Simulation summary

| formula | system | functional | remark | principal ¹⁷⁷Hf hyperfine value (smallest in size) [MHz] | principal ¹⁷⁷Hf hyperfine value (middle in size) [MHz] | principal ¹⁷⁷Hf hyperfine value (largest in size) [MHz] |
|---|---|---|---|---|---|---|
| baddeleyite-type hafnium dioxide | substitutional Mn on the Hf site (Mn_Hf), charge 0, spin 3/2, about C1 symmetry, nucleus: Hf with 7 O at 2.04 to 2.22 Å, 3.1 Å from the atom with the most spin | HSE06 | hardly checked against measurements for such a metal; the isotropic part lacks core polarization | 7.50 | 8.06 | 9.34 |